First-principles data

ordered ZrIn₁.₅Al₁.₅ in P-4m2, +3% [001] uniaxial strain
functional: PET-OMAD-S (machine-learned potential)
elastic strain energy: 3.496 meV/atom
uniaxial stress (tension positive): 2.221 GPa

CsRbTiCl₆ in F-43m, lattice fixed to that of CsRbZrCl₆
functional: hybrid DFT (HSE06)
theoretical band gap Eg: 3.62 eV

Sb₂S₃, freestanding sheet
functional: HSE03
theoretical band gap Eg: 1.65 eV

ordered W₀.₅Mo₀.₅N in P3m1
functional: PET-OMat-S (machine-learned potential)
V/N: 11.9 Å³ per atom

ordered Ga₀.₃₇₅Al₀.₆₂₅As in P3m1, +2.4% (11-20) biaxial strain
functional: DFT (PBE)
V/N: 24.6 Å³ per atom

CsPbBr₃ in I4/mcm
functional: HSE06@PBE
theoretical band gap Eg: 2.27 eV

PbNbCSn in R3m
functional: r2SCAN+rVV10
electronic density of states near the Fermi level (within about 0.2 eV): 0.463 states/eV per atom
mean Fermi speed: 6.843 10⁵ m/s

3C-AlN
functional: PBE+D3(BJ)
⟨ε∞⟩: 4.582
zero-frequency electronic refractive index (directional average): 2.141
optical birefringence (extraordinary minus ordinary): 0.000
experiment: electronic permittivity = 4.2 (zinc blende); AlN (P63mc): refractive index = 2.2

CaGa₂ in I4₁/amd
functional: PET-MAD-S 1.6 (machine-learned potential)
relative energy vs. the R-3m polymorph: -143.0 meV/atom

TaWC₂ in R-3m
functional: PET-OMat-S (machine-learned potential)
V/N: 10.8 Å³ per atom

La₄PO₄Cl in C2/m
functional: DFT (PBE)
electron effective mass m*: 0.73 m_e

VRe₄ in Fmmm
functional: DFT (PBE)
electronic density of states near the Fermi level (within about 0.2 eV): 0.948 states/eV per atom